DFT results

LAK on r2SCAN geometries gives an O atom (bonded to 2 In, 1 Ga and 1 Zn at 1.87 to 2.43 Å) in a-InGaZnO4 at a low density of 5.53 g/cm³ (no defects, quench #4) (remark: such values missed their lab check; a learned potential made the glass) a nuclear quadrupole coupling constant C_Q of ¹⁷O of -2.59 MHz.